Calculated properties

cubic Ru2HfSi (Fm-3m), electron carriers / r2SCAN with spin–orbit coupling (remark: The undoped crystal's own electrons and holes change the coefficient by 10 μV/K or more up to 10¹⁸ per cm³ at 300 K, up to 10¹⁹ at 600 K and up to 10²⁰ at 900 K, and the second set's often at heavier doping and lower temperature too. Those values, of which some even have their sign reversed, hang on the gap, and on giving electrons and holes the same relaxation time. HSE06 gives these bands a gap of 0.80 eV) / thermopower at 900 K for a doping level of 1e+18 cm⁻³ 102 μV/K / thermopower at 900 K for a doping level of 1e+19 cm⁻³ 62 μV/K / thermopower at 900 K for a doping level of 1e+20 cm⁻³ -254 μV/K / thermopower at 900 K for a doping level of 1e+21 cm⁻³ -194 μV/K
tetragonal zinc tetracyanonickelate (P42/mcm), positive charge carriers (holes) / r2SCAN with spin–orbit coupling (remark: The holes are so heavy that they may hop rather than move in bands, which the calculation assumes) / thermopower at 900 K for a doping level of 1e+18 cm⁻³ 809 μV/K / thermopower at 900 K for a doping level of 1e+19 cm⁻³ 611 μV/K / thermopower at 900 K for a doping level of 1e+20 cm⁻³ 412 μV/K / thermopower at 900 K for a doping level of 1e+21 cm⁻³ 206 μV/K
rhombohedral LiErS2 (R-3m), positive charge carriers (holes) / HSE06 hybrid DFT / thermopower at 900 K for a doping level of 1e+18 cm⁻³ 717 μV/K / thermopower at 900 K for a doping level of 1e+19 cm⁻³ 519 μV/K / thermopower at 900 K for a doping level of 1e+20 cm⁻³ 323 μV/K / thermopower at 900 K for a doping level of 1e+21 cm⁻³ 152 μV/K
RhB (P63/mmc), electrons / r2SCAN with spin–orbit coupling (remark: The undoped crystal's own electrons and holes change the coefficient by 10 μV/K or more up to 10²¹ per cm³ at 300 K, up to 10²¹ at 600 K and up to 10²¹ at 900 K, and the second set's often at heavier doping and lower temperature too. Those values hang on the overlap, and on giving electrons and holes the same relaxation time. r2SCAN can close a real gap. HSE06 gives these bands no gap) / thermopower at 900 K for a doping level of 1e+18 cm⁻³ 0 μV/K / thermopower at 900 K for a doping level of 1e+19 cm⁻³ 0 μV/K / thermopower at 900 K for a doping level of 1e+20 cm⁻³ 0 μV/K / thermopower at 900 K for a doping level of 1e+21 cm⁻³ 0 μV/K
monoclinic strontium zinc tungstate (P21/c), electron carriers / HSE06 with spin–orbit coupling / thermopower at 900 K for a doping level of 1e+18 cm⁻³ -831 μV/K / thermopower at 900 K for a doping level of 1e+19 cm⁻³ -633 μV/K / thermopower at 900 K for a doping level of 1e+20 cm⁻³ -435 μV/K / thermopower at 900 K for a doping level of 1e+21 cm⁻³ -238 μV/K
tetragonal aluminum arsenate (I-4), electron carriers / HSE06 with spin–orbit coupling / thermopower at 900 K for a doping level of 1e+18 cm⁻³ -557 μV/K / thermopower at 900 K for a doping level of 1e+19 cm⁻³ -360 μV/K / thermopower at 900 K for a doping level of 1e+20 cm⁻³ -175 μV/K
trigonal Ba3Hf2TiO9 (P-3m1), positive charge carriers (holes) / r2SCAN with spin–orbit coupling / thermopower at 900 K for a doping level of 1e+18 cm⁻³ 854 μV/K / thermopower at 900 K for a doping level of 1e+19 cm⁻³ 656 μV/K / thermopower at 900 K for a doping level of 1e+20 cm⁻³ 458 μV/K / thermopower at 900 K for a doping level of 1e+21 cm⁻³ 260 μV/K
trigonal Sr3Mg2Cu2Sb4 (P-3m1), electron carriers / HSE06 with spin–orbit coupling / thermopower at 900 K for a doping level of 1e+18 cm⁻³ -64 μV/K / thermopower at 900 K for a doping level of 1e+19 cm⁻³ -441 μV/K / thermopower at 900 K for a doping level of 1e+20 cm⁻³ -290 μV/K / thermopower at 900 K for a doping level of 1e+21 cm⁻³ -130 μV/K
orthorhombic Y4O4S3 (Amm2), positive charge carriers (holes) / r2SCAN with spin–orbit coupling / thermopower at 900 K for a doping level of 1e+18 cm⁻³ 672 μV/K / thermopower at 900 K for a doping level of 1e+19 cm⁻³ 474 μV/K / thermopower at 900 K for a doping level of 1e+20 cm⁻³ 278 μV/K / thermopower at 900 K for a doping level of 1e+21 cm⁻³ 102 μV/K
hexagonal HoMgIn (P-62m), positive charge carriers (holes) / r2SCAN with spin–orbit coupling (remark: The undoped crystal's own electrons and holes change the coefficient by 10 μV/K or more up to 10²⁰ per cm³ at 300 K, up to 10²¹ at 600 K and up to 10²¹ at 900 K, and the second set's often at heavier doping and lower temperature too. Those values, of which some even have their sign reversed, hang on the overlap, and on giving electrons and holes the same relaxation time. r2SCAN can close a real gap. In the DFT code and without spin-orbit coupling, HSE06 gives these bands no gap) / thermopower at 900 K for a doping level of 1e+18 cm⁻³ -28 μV/K / thermopower at 900 K for a doping level of 1e+19 cm⁻³ -27 μV/K / thermopower at 900 K for a doping level of 1e+20 cm⁻³ -24 μV/K / thermopower at 900 K for a doping level of 1e+21 cm⁻³ 29 μV/K
monoclinic KYSiS4 (P21), electron carriers / r2SCAN with spin–orbit coupling / thermopower at 900 K for a doping level of 1e+18 cm⁻³ -686 μV/K / thermopower at 900 K for a doping level of 1e+19 cm⁻³ -487 μV/K / thermopower at 900 K for a doping level of 1e+20 cm⁻³ -290 μV/K / thermopower at 900 K for a doping level of 1e+21 cm⁻³ -103 μV/K
triclinic dinitrogen tetroxide (P-1), positive charge carriers (holes) / HSE06 with spin–orbit coupling / thermopower at 900 K for a doping level of 1e+18 cm⁻³ 800 μV/K / thermopower at 900 K for a doping level of 1e+19 cm⁻³ 602 μV/K / thermopower at 900 K for a doping level of 1e+20 cm⁻³ 404 μV/K / thermopower at 900 K for a doping level of 1e+21 cm⁻³ 208 μV/K